{"formula": "calcium hexafluoroplumbate (CaPbF6)", "sg": "Fm-3m", "case": "vanadium dopant on a Pb site, 1/4 substitution", "xc": "r²SCAN", "a [Å]": 8.534, "mean distance between the dopant and its 6 nearest neighbours [Å]": 1.866, "relative change in volume per atom [%]": -3.016}
{"formula": "Ga7P3As2Sb2", "sg": "Cm", "case": "Ge dopant on a Ga site (GeGa) (site 3 of 7), doped with 7.14% germanium", "xc": "r²SCAN", "a [Å]": 17.55, "cell length b [Å]": 4.072, "cell length c [Å]": 9.900, "mean distance between the dopant and its 4 nearest neighbours [Å]": 2.507, "relative change in volume per atom [%]": 1.026}
{"formula": "ordered Hg0.5Zn0.5Te", "sg": "Pna2_1", "xc": "HSE", "a [Å]": 7.748, "cell length b [Å]": 8.967, "cell length c [Å]": 7.365, "density [g/cm^3]": 6.765, "mean nearest-neighbour distance [Å]": 2.705, "shortest interatomic distance [Å]": 2.660}
{"formula": "BaV2P4O14", "sg": "P-1", "case": "Cl substituting for O (site 5 of 7), 1 in 28", "xc": "GGA-PBEsol", "a [Å]": 6.320, "cell length b [Å]": 6.309, "cell length c [Å]": 7.951, "d_avg (doped site to nearest atom) [Å]": 2.078, "relative change in volume per atom [%]": 3.467}
{"formula": "RhNiCu6", "sg": "P4/mmm", "xc": "r²SCAN", "a [Å]": 3.593, "cell length c [Å]": 7.215}
{"formula": "GaAlGe", "sg": "F-43m", "xc": "r²SCAN", "a [Å]": 6.192, "density [g/cm^3]": 4.739, "mean nearest-neighbour distance [Å]": 2.681, "shortest interatomic distance [Å]": 2.681}
{"formula": "TiMo2Al8", "sg": "Cm", "xc": "r²SCAN", "a [Å]": 9.245, "cell length b [Å]": 3.709, "cell length c [Å]": 9.937}
{"formula": "Na2CdBr4", "sg": "Cmmm", "xc": "r²SCAN", "a [Å]": 8.452, "cell length b [Å]": 11.84, "cell length c [Å]": 4.103}
{"formula": "MgAs2O6", "sg": "P-31m", "xc": "HSE", "a [Å]": 4.765, "cell length c [Å]": 4.551, "density [g/cm^3]": 5.014, "mean nearest-neighbour distance [Å]": 1.860, "shortest interatomic distance [Å]": 1.824}
{"formula": "SiO2", "sg": "P1", "experiment": "density 2.281 g/cm³ (α-tridymite, triclinic (pseudo-orthorhombic))", "xc": "r²SCAN", "a [Å]": 4.918, "cell length b [Å]": 7.086, "cell length c [Å]": 7.095, "density [g/cm^3]": 1.949, "mean nearest-neighbour distance [Å]": 1.613, "average distance between Si and its 4 nearest neighbours [Å]": 1.618}
{"formula": "chalcopyrite CuBSe2", "sg": "I-42d", "xc": "r²SCAN", "a [Å]": 5.290, "cell length c [Å]": 9.664}
{"formula": "MoNi2Si3", "sg": "R3m", "case": "Nb dopant on a Mo site (NbMo), 1/4 substitution", "xc": "r²SCAN", "a [Å]": 3.760, "cell length c [Å]": 20.17, "mean distance between the dopant and its 10 nearest neighbours [Å]": 2.648, "relative change in volume per atom [%]": 0.744}
{"formula": "ordered AlTa0.5Nb0.5O4", "sg": "Cm", "xc": "r²SCAN", "a [Å]": 12.14, "cell length b [Å]": 3.773, "cell length c [Å]": 6.471, "density [g/cm^3]": 5.364, "mean nearest-neighbour distance [Å]": 1.861, "lattice parameter β (conventional cell) [deg]": 107.7}
{"formula": "ordered Rb0.5Na0.5PbAs", "sg": "P3m1", "case": "Sb dopant on a Pb site (SbPb) (site 2 of 2), 1/8 substitution", "xc": "r²SCAN", "a [Å]": 4.287, "cell length c [Å]": 12.08, "mean distance between the dopant and its 3 nearest neighbours [Å]": 2.715, "relative change in volume per atom [%]": 0.081}
{"formula": "Ta3Nb2V2N7", "sg": "P3m1", "case": "Bi substituting for Ta (site 3 of 3), 16.7% Bi", "xc": "r²SCAN", "a [Å]": 2.923, "cell length c [Å]": 20.04, "mean distance between the dopant and its 6 nearest neighbours [Å]": 2.665, "relative change in volume per atom [%]": 3.714}
{"formula": "NiAs-type scandium monotelluride", "case": "Bi dopant on a Sc site (BiSc), 1/18 substitution", "xc": "r²SCAN", "a [Å]": 4.153, "cell length c [Å]": 7.030, "mean distance between the dopant and its 6 nearest neighbours [Å]": 3.174, "relative change in volume per atom [%]": 1.786}
{"formula": "Co3Cu", "sg": "P-6m2", "case": "Al dopant on a Co site (AlCo) (site 2 of 4), doped with 4.17% aluminum", "xc": "GGA-PBEsol", "a [Å]": 2.465, "cell length c [Å]": 16.26, "mean distance between the dopant and its 12 nearest neighbours [Å]": 2.471, "relative change in volume per atom [%]": 0.727}
{"formula": "Ta5Al3", "sg": "Fmmm", "case": "Sn dopant on a Ta site (SnTa) (14-fold site), 1/20 substitution", "xc": "r²SCAN", "a [Å]": 9.576, "cell length b [Å]": 9.572, "cell length c [Å]": 11.92, "mean distance between the dopant and its 14 nearest neighbours [Å]": 3.048, "relative change in volume per atom [%]": 0.683}
{"formula": "Sc2Rh3Ga", "sg": "P-3m1", "xc": "r²SCAN", "a [Å]": 4.430, "cell length c [Å]": 10.85, "density [g/cm^3]": 8.435, "mean nearest-neighbour distance [Å]": 2.661, "shortest interatomic distance [Å]": 2.628}
{"formula": "TaNbMoP3", "sg": "P3m1", "case": "N dopant on a P site (NP) (next to 3 Nb and 3 Ta), 1/12 substitution", "xc": "r²SCAN", "a [Å]": 3.277, "cell length c [Å]": 9.685, "mean distance between the dopant and its 6 nearest neighbours [Å]": 2.400, "relative change in volume per atom [%]": -2.446}
{"formula": "La2Cu2P3", "sg": "P-1", "case": "Sb dopant on a P site (SbP) (8-fold site), 1/12 substitution", "xc": "r²SCAN", "a [Å]": 4.128, "cell length b [Å]": 7.952, "cell length c [Å]": 9.480, "mean distance between the dopant and its 2 nearest neighbours [Å]": 2.645, "relative change in volume per atom [%]": 2.587}
{"formula": "ordered Sn0.5Ge0.5Se2", "sg": "P1", "case": "Sb dopant on a Se site (SbSe) (site 3 of 4), 1/24 substitution", "xc": "r²SCAN", "a [Å]": 6.680, "cell length b [Å]": 6.572, "cell length c [Å]": 8.387, "mean distance between the dopant and its 2 nearest neighbours [Å]": 2.744, "relative change in volume per atom [%]": -1.394}
{"formula": "Ni2InTaO6", "sg": "R3", "case": "Se dopant on an O site (SeO) (site 1 of 2), 1/24 substitution", "xc": "HSE", "a [Å]": 5.275, "cell length c [Å]": 14.31, "mean distance between the dopant and its 4 nearest neighbours [Å]": 2.377, "relative change in volume per atom [%]": 3.873}
{"formula": "B2 PdCu", "sg": "Pm-3m", "case": "Ga dopant on a Cu site (GaCu), doped with 12.5% gallium", "xc": "r²SCAN", "a [Å]": 2.986, "mean distance between the dopant and its 8 nearest neighbours [Å]": 2.574, "relative change in volume per atom [%]": 0.592}
{"formula": "GdAg2", "sg": "I4/mmm", "case": "Y substituting for Gd, 1 in 9", "xc": "GGA-PBEsol", "a [Å]": 3.688, "cell length c [Å]": 9.233, "mean distance between the dopant and its 10 nearest neighbours [Å]": 3.041, "relative change in volume per atom [%]": -0.245}
{"formula": "Al4Zr2C5", "sg": "R-3m", "case": "As dopant on an Al site (AsAl) (site 2 of 2), 1/12 substitution", "xc": "r²SCAN", "a [Å]": 3.334, "cell length c [Å]": 41.19, "mean distance between the dopant and its 4 nearest neighbours [Å]": 1.991, "relative change in volume per atom [%]": -0.115}
{"formula": "ZrMoZn4", "sg": "F-43m", "case": "Nb substituting for Mo, 1 in 4", "xc": "r²SCAN", "a [Å]": 7.130, "mean distance between the dopant and its 16 nearest neighbours [Å]": 3.003, "relative change in volume per atom [%]": 1.108}
{"formula": "Mo3Al8", "sg": "C2/m", "case": "Re dopant on a Mo site (ReMo) (12-fold site), 1/9 substitution", "xc": "r²SCAN", "a [Å]": 9.141, "cell length b [Å]": 3.636, "cell length c [Å]": 10.02, "mean distance between the dopant and its 12 nearest neighbours [Å]": 2.767, "relative change in volume per atom [%]": -0.360}
{"formula": "pentavanadium octasulfide (V5S8)", "sg": "C2/m", "case": "I dopant on a S site (I_S) (site 2 of 3), 1/16 substitution", "xc": "r²SCAN", "a [Å]": 11.43, "cell length b [Å]": 6.936, "cell length c [Å]": 8.148, "mean distance between the dopant and its 3 nearest neighbours [Å]": 2.745, "relative change in volume per atom [%]": 6.445}
{"formula": "TiAg2Al", "case": "(110) thin film, approximately 8 Å thick", "xc": "GGA-PBEsol", "a [Å]": 4.184, "cell length b [Å]": 7.411, "mean nearest-neighbour distance [Å]": 2.713, "vertical height h between the lowest and highest atoms [Å]": 6.485}
{"formula": "LaCuZnGa2", "sg": "I-4m2", "case": "Ni dopant on a Cu site (NiCu), 1/5 substitution", "xc": "r²SCAN", "a [Å]": 4.296, "cell length c [Å]": 10.21, "mean distance between the dopant and its 4 nearest neighbours [Å]": 2.445, "relative change in volume per atom [%]": -0.463}
{"formula": "ordered Hg0.5Zn0.5Se0.5Te0.5", "sg": "P1", "case": "Cu dopant on a Zn site (CuZn) (next to 2 Se and 2 Te), 1/8 substitution", "xc": "r²SCAN", "a [Å]": 4.308, "cell length b [Å]": 7.462, "cell length c [Å]": 7.516, "mean distance between the dopant and its 4 nearest neighbours [Å]": 2.483, "relative change in volume per atom [%]": -0.937}